Simulation summary

Compound & Symmetry & Case & Theory & Remark & Polycrystalline P-wave velocity [km/s] & Polycrystalline transverse sound velocity [km/s] & Debye temperature from elastic constants [K] \\
\hline
cubic Be3 Cd1 S4 & P-43m & in the unit cell of Be$_{3}$ZnS$_{4}$ & PET-OMat-S (machine-learned potential) & - & 6.662 & 3.171 & 422.9 \\
cubic Ir7 Pb6 Y4 & Im-3m & in the unit cell of Y$_{4}$Ir$_{7}$Ge$_{6}$ & PET-OMAD-S (machine-learned potential) & - & 5.316 & 2.682 & 349.5 \\
rhombohedral Al1 Bi2 O6 Ru1 & R-3 & - & DFT-PBEsol & - & 5.073 & 2.526 & 374.0 \\
spinel MgFe$_{2}$O$_{4}$ & - & - & PET-OMat-S (machine-learned potential) & not the ground state & 7.488 & 3.843 & 573.7 \\
Ni7Ag & Fm-3m & - & EAM (force field) & - & 5.014 & 2.650 & 387.1 \\
orthorhombic Ca1 Mn1 Pd1 & Imma & - & DFT-PBEsol & not the ground state & 4.657 & 2.524 & 317.3 \\
orthorhombic Hf2 N4 V1 Zr1 & Pmmm & - & DFT-HSE06 & - & 6.936 & 4.114 & 605.5 \\
Fe2Al & P-3m1 & - & DFT (LDA) & - & 6.695 & 3.627 & 535.3 \\
tetragonal Al2 Ta1 Zn1 & P4/mmm & - & WC & - & 5.470 & 3.150 & 421.0 \\
orthorhombic Co4 Ir2 Mo1 Ta1 & Amm2 & - & DFT-PBEsol & - & 5.890 & 3.261 & 465.8 \\
orthorhombic Al6 Mn5 & Immm & - & DFT-PBEsol & - & 6.315 & 3.260 & 458.2 \\
TiFe4In & F-43m & - & DFT-PBEsol & doubtful & 5.934 & 3.234 & 459.4 \\